Formula & Symmetry & Case & Method & Remark & Result & lab value \\
\hline
MgHg2Be2ZnS6 & Cm & - & r2SCAN & - & calculated band gap 1.85 eV & - \\
Mg3Hf2TiIr3Ga3 & Imm2 & - & PBEsol & - & formation energy -0.55 eV/atom & - \\
BaSrCaFeO5 & Imm2 & at 4 gigapascals & PBEsol+DMFT & - & largest lasting moment of a d shell in the paramagnet 2.370 μB; largest instantaneous moment of a d shell 2.651 μB & - \\
BaSrPdSi & R3m & - & PBEsol & - & lowest optical phonon at the zone centre (negative if imaginary) 65.52 cm⁻¹; resistivity from phonons at 300 K (in the basal plane) 44.64 μΩ cm; resistivity from phonons at 300 K (along c) 521.3 μΩ cm; electron-phonon coupling constant λ 0.324; electrons' mean free path at 300 K 7.107 nm & - \\
TaMoCo6 & P4/mmm & - & LDA & - & calculated band gap 0.00 eV & - \\
Sr2TiAlO6 & Fm-3m & - & r2SCAN & - & formation energy -3.17 eV/atom & - \\
YRh2PtB & P4/mmm & - & r2SCAN & - & lowest optical phonon at the zone centre (negative if imaginary) 77.98 cm⁻¹ & - \\
TaNbCu3Ti3 & P4mm & - & r2SCAN & - & density 8.280 g/cm³; mean distance to the nearest neighbour 2.695 Å; lattice constant a 3.979 Å; lattice constant c 7.701 Å; mean distance from the Ti site to its 12 nearest neighbours 2.837 Å & - \\
Ba2Sr2Ti2Se7S & P1 & - & PBEsol & - & calculated band gap 1.61 eV & - \\
InAl3N3Sb & Pm & - & PBEsol & - & mean distance from the Sb site to its 4 nearest neighbours 2.617 Å & - \\
dicobalt nitride (Co2N) & Pnnm & - & HSE06 & - & formation energy 0.56 eV/atom & - \\
HfFe5S6 & P-31m & - & AM05+SOC & not the ground state & density of states within about 0.4 eV of the Fermi level 0.998 states/eV per atom; largest spin moment on one atom 2.751 μB; largest orbital moment on one atom, in size 0.080 μB & - \\
VOs & Pm-3m & - & AM05 & - & calculated band gap 0.00 eV & - \\
Ti6AlSn & P4/mmm & - & r2SCAN & - & density 5.227 g/cm³; mean distance to the nearest neighbour 2.851 Å; lattice constant a 4.037 Å; lattice constant c 8.437 Å; mean distance from the Ti site to its 12 nearest neighbours 2.898 Å & - \\
Ga4AlSb5 & I-4 & - & HSE06 & - & calculated smallest direct gap 1.053 eV & Al0.2Ga0.8Sb (alloy, F-43m): band gap = 0.94 eV (300 K, cast ingot, p-type 8.6e17 to 2.8e18 cm-3, optical) \\
MoNi2Cu & P4/mmm & lattice parameters set to MoPt2Cu values & r2SCAN & - & resistivity times mean free path, ρλ (along c) 11.07 10⁻¹⁶ Ω m² & - \\
BaCu2VS4 & I222 & - & PET-OMat-S (machine-learned potential) & - & highest zone-centre vibration of the computed cell 391.8 cm⁻¹ & - \\
CsAgMgTe2 & I-4m2 & - & r2SCAN & without LO-TO splitting & highest zone-center phonon frequency 248 cm-1 & - \\
Ba4Sr2Te3S3 & Cm & - & HSE06 & - & energy of mixing from Ba2SrS3 and Ba2SrTe3 in the P-3m1 structure 61.25 meV/atom & - \\
B2 TiRu & Pm-3m & +2.25% shear deformation between [001] and [110] & HSE06 & without LO-TO splitting & highest zone-center phonon frequency 238 cm-1 & - \\
3R-niobium diselenide & R3m & -1.5% uniaxial deformation along [11-20], cell otherwise fixed & GFN1-xTB (tight binding) & doubtful: it relaxed to a cell whose proportions differ from the given one's by over 8% & density of states within about 0.2 eV of the Fermi level 1.462 states/eV per atom; mean Fermi velocity 1.288 10⁵ m/s; energy relative to the unstrained cell 0.709 meV/atom; uniaxial stress, positive in tension -1.129 GPa & - \\
SrPdAu4 & P-6m2 & - & PBEsol & - & bulk modulus 119 GPa & - \\
BaSn2Ge2 & I4/mmm & - & LDA (VWN) & - & calculated band gap 0.00 eV & - \\
RuRhNiAl3 & P4mm & - & r2SCAN+rVV10 & - & resistivity times mean free path, ρλ (along c) 27.80 10⁻¹⁶ Ω m² & - \\